We ran HISS on Au4Sc (space group C2/m) (remark: doubtful: the average over energy may be far from the value at the Fermi level itself, and can even change the other way) and found that its density of states within about 0.4 eV of the Fermi level is 0.220 states/eV per atom.
When a substitutional Li impurity at the Ag site in Ag2Au2Sr (space group I4/mmm) (1 of 10 replaced) is calculated with PBEsol, the density of states within about 0.4 eV of the Fermi level is 0.338 states/eV per atom.
We ran SG4 on the (10-10) surface of CaSbF6 (space group R-3) (8.7 Å film) (remark: doubtful: it includes the strain energy of another functional's geometry) and found that its surface energy is 0.13 J/m2.
We ran PBEsol on neutral As on the N site in As2GaIn3N2 (space group Cmm2) (calculated in a cell of 32 atoms) and found that its density of states within about 0.4 eV of the Fermi level is 0.149 states/eV per atom.
When a neutral Ta-site vacancy in B2Fe2NbTa (space group Amm2) (calculated in a cell of 30 atoms) is calculated with PBEsol, the density of states within about 0.4 eV of the Fermi level is 0.513 states/eV per atom, the spin polarisation near the Fermi level is -8.77 %, the net spin moment of the cell is 19.58 μB and the largest spin moment on one atom is 2.265 μB.
We ran r2SCAN+SOC on Sb substituting for Ge in stannite Cu2ZnGeSe4 (space group I-42m) (1 in 4) and found that its substitution energy is 1.03 eV.
When neutral interstitial H in Cs2O3Zr (space group Cmcm) (calculated in a cell of 36 atoms) is calculated with r2SCAN, the largest shift of a host atom is 0.218 Å.
We ran rev-vdW-DF2 on a substitutional Hg impurity at the Al site (next to 3 Ir, 2 Ni and 3 Rh) in Al3IrNiRh (space group P3m1) (1 of 18 replaced) and found that its density of states within about 0.4 eV of the Fermi level is 0.496 states/eV per atom.
When ordered Cd0.25Hg0.75Te (space group Pmn21) is calculated with r2SCAN, the formation energy is -0.28 eV/atom.
We ran PBEsol on Br5NiRb2 (space group I4mm) (remark: without LO-TO splitting) and found that its highest zone-center phonon is 283 cm-1.
We ran r2SCAN on a substitutional Sr impurity at the Y site in LuO3Y (space group R-3) (1 of 6 replaced) and found that its net spin moment of the cell is 1 μB and its largest spin moment on one atom is 0.151 μB.
We ran LDA on the IrTi3 (010) surface (space group Immm) (thickness t = 4.4 Å) (remark: doubtful: it includes the strain energy of another functional's geometry) and found that its surface energy is 2.45 J/m2.
We ran PBEsol on As2CaRu2 (space group I4/mmm) and found that its density of states within about 0.2 eV of the Fermi level is 0.304 states/eV per atom.
We ran r2SCAN+rVV10 on SnY4Zn3 (space group R-3m) and found that its volume is 23.3 Å³/atom.
We ran HISS+SOC on the Ga2SnTe (110) surface (space group I-42d) (thickness t = 8.7 Å) and found that its calculated band gap is 1.02 eV.
We ran r2SCAN on the GaInPSb (100) surface (space group Pmm2) (thickness t = 6.3 Å) and found that its mean distance to the nearest neighbour is 2.516 Å, its distance between the film's outermost nuclei is 5.043 Å and its shortest distance between two atoms is 2.352 Å.